Computed values

| compound | space group | case | functional | remark | result |
|---|---|---|---|---|---|
| NH2O⁻-induced Si–Si cleavage of SiH2F-SiH3 in water (cluster model for Si) | - | explicit solvation by 3 further H2O, 1 mol dm⁻³ etchant, by an associative mechanism | ωB97M-V/C-PCM//B3LYP-D4 | this method missed its lab check; the change with temperature is unreliable; rough, as its top isn't a saddle | log10 k (Eyring, per bond, k in s⁻¹, 80 °C, 1 M etchant) 1.2 |
| Ta(110) with 7.3 F per nm² on its terrace | - | etch step *TaO + *F → TaOF(g) (the Ta is an adatom, and takes F from the terrace), 1.23 nm² cell | transition-state theory on RPBE//r2SCAN+rVV10 | not checked against measurements; the products lie above the transition state | log10 of the rate coefficient for barrier crossing in s⁻¹ at 25 °C 9.4; log10 of the rate coefficient for barrier crossing in s⁻¹ at 250 °C 11.2; log10 of the rate coefficient for barrier crossing in s⁻¹ at 600 °C 12.1 |
| cubic Sc2O3 | - | V_{O}-Mg_{Sc} associate, minimum-energy configuration at every charge state | HSE06 | the supercell may bias an open shell's anisotropy; not checked against measurements | (0/-1) charge transition level above the VBM at -1.5% hydrostatic volume change 4.669 eV; (0/-1) charge transition level above the VBM at +1.5% hydrostatic volume change 4.642 eV; ε(0/-1) − E_VBM at -2% (001) biaxial strain, lowest-energy orientation 4.603 eV; ε(0/-1) − E_VBM at +2% (001) biaxial strain, lowest-energy orientation 4.544 eV; defect level E(0/-1) − Ev in the most stable orientation, uniaxially stressed along [110] to -1% strain 4.650 eV; defect level E(0/-1) − Ev in the most stable orientation, uniaxially stressed along [110] to +1% strain 4.641 eV |
| amorphous phase of MgSiO3 | - | reaction Si-O + H2 → Si-H + H-O of one molecule with one Si-O bond, at the bond site of the lowest-energy saddle point identified | rev-vdW-DF2 on r2SCAN+rVV10 geometries | barely checked against measurements; a learned potential made the glass; probably about 0.2 eV too low, to judge by coupled cluster on molecules; the search is unsure in glasses with a metal | ETS − E(lowest state of the molecule beside the bond) 1.38 eV |
| CoSi2 | - | open [11-2] step on the (111) surface, CaF2-type, no reconstruction, vicinal (597) with 13.2 Å wide terraces ending in a complete Si-Co-Si trilayer, step one trilayer high, 2nd-lowest-energy edge (PBEsol, mid-range μ), stoichiometric, minimum edge CN = 5 on Si | PBEsol | - | decrease in step formation energy per step period upon structural relaxation 140 meV; excess broken bonds over the flat terrace per repeat unit of the step edge (bond length ≤ 2.76 Å) 4; step-edge repeat length 6.51 Å; height difference between adjacent terraces 3.07 Å |
| an extra Fe atom in organosilicate glass (SiCOH) with two methyl groups to three Si | - | Fermi level at mid-gap | DD-PBE0 on r2SCAN geometries | not checked against measurements; the glass is a bond-switching model; a higher charge may be more stable | charge state with the lowest formation energy 2 e |
| gaseous NbCl5(OMe2) | - | name: pentachloro(dimethyl ether)niobium | ωB97M-V//ωB97X-D3(BJ) | - | E(cation//cation) − E(cation//neutral) -1.02 eV; anion energy change on optimisation from the neutral molecule's geometry -0.40 eV |
| Mo_5 on clean monoclinic WO3(001) | - | most stable 3D or vertical isomer | r2SCAN+rVV10 | - | minimum intra-cluster Mo-Mo bond length 2.24 Å; d_min(O_surf) 1.95 Å; cluster net charge from Bader analysis 3.18 e; total Hirshfeld spin moment of the cluster 1.9 μ_B; adhesion energy relative to the free cluster frozen in its supported geometry (positive = bound) 11.12 eV |
| amorphous ternary oxide containing indium and gallium in a mole ratio of 1 to 2 | - | Ga atom (bonded to 5 O and 1 H; to 5 O without the defect; 2.11 Å from the defect) at an O vacancy with one H 4.3 Å away (charge +1; as H on metal; the missing O was bonded to 1 In and 2 Ga; the metals nearest to the vacant site are Ga at 1.9 Å, In at 2.0 Å, Ga at 2.3 Å, In at 2.9 Å and Ga at 3.5 Å) | r2SCAN | such values missed their lab check; a learned potential made the glass | ⁷¹Ga QCC (C_Q) -20.0 MHz; electric field gradient asymmetry parameter 0.71 |
| In-Ga-Zn oxide (amorphous, 3:2:1 metal atomic ratio) | - | Ga atom (neighbours O at 1.87, 1.93, 1.94 and 1.95 Å; H at 1.78 Å; nearest metal Ga at 3.02 Å; 1.78 Å from the defect) at an O vacancy holding two H (charge 0; as two H on metals; the missing O was bonded to 2 In, 1 Ga and 1 Zn; nearest metals Zn at 1.7 Å, Ga at 2.0 Å, In at 2.8 Å, In at 2.8 Å and In at 3.2 Å) | HSE06 ΔSCF on r2SCAN geometries | not checked against measurements; a learned potential made the glass; includes a lasting rearrangement of the glass | Ga 2p chemical shift in binding energy, referenced to the average of all Ga sites in the defect-free film -0.19 eV |
| reaction Mo(PhMe)2* → Mo(cyclo[C(CH2)CHCHCHCHCH])(PhMe)* + H* on Mo(110) precovered with 9.1 O per nm² | - | A = 1.75 nm² | optB88-vdW//rev-vdW-DF2 | this method puts whole depositions too far uphill; includes a transfer of charge that depends on the cell, and is probably overstated | reaction energy with each species adsorbed separately -1.13 eV |
| BH2N(C(CH3)(NCH3))(CH3) adsorbate on the Co(0001) slab | - | - | detailed balance with unit sticking on optB88-vdW//rev-vdW-DF2 | the same calculation in rev-vdW-DF2 missed its lab check on binding energies; a lower, chelated state may have been missed | log10 of the rate constant for desorption in s⁻¹ at 300 °C -0.6; log10 of the rate constant for desorption in s⁻¹ at 400 °C 2.3 |
| Ge dangling bond bonded to two Si atoms and one Ge atom near the interface between SiO2 and fully relaxed Si0.5Ge0.5(001) | - | 0.5 Å into the Si0.5Ge0.5 from interface 2, total charge 0, reaction: Ge-H + HCl → Ge-Cl + H2 | r2SCAN+rVV10 + transition-state theory with a kT/h prefactor | one path at one site in one model; the start differs between HSE06 and r2SCAN; not checked against measurements | log10 of the zero-point-energy-corrected forward reaction frequency in Hz (s⁻¹) at 125 °C 5.7; log10 of the zero-point-energy-corrected forward reaction frequency in Hz (s⁻¹) at 400 °C 8.9 |
| AlAs | F-43m, no. 216 | screw-oriented perfect dislocation, b = 1/2⟨110⟩, ξ ∥ ⟨110⟩, most favourable core geometry identified, periodic array of dipoles with cores spaced 19 Å | dielectric-dependent r2SCAN hybrid on r2SCAN geometries | not checked against measurements; a split core, whose energy depends on the cell; the lowest core is split in two, so its energy depends on the cell | dislocation line energy (core + elastic), average of two unlike cores 0.814 eV/Å |
| amorphous In-Ga oxide (In:Ga = 3:1) | - | O atom (bonded to 2 In and 1 Ga at 1.85 to 2.33 Å), defect-free, quenched sample 7 | LAK on r2SCAN geometries | such values missed their lab check; a learned potential made the glass | C_Q(¹⁷O) 5.01 MHz |
| amorphous Zn2SiO4 | - | reaction Si-O + H2 → Si-H + H-O of one molecule with one Si-O bond, at one 1.68 Å bond picked as typical, with the attacked Si bonded to 4 O, and the leaving O to 1 Si and 3 Zn at angles of 87°, 108° and 108° to the bond, with the molecule beside it, before it reacts | r2SCAN+rVV10 | a learned potential made the glass | r(Si_attacked–O_leaving) 1.67 Å; Si(attacked)–H(attacking, from the molecule) distance 3.50 Å; distance between the attacking H of the molecule and the transferred H 0.76 Å; internuclear distance r from the migrating H to the leaving-group O 2.49 Å |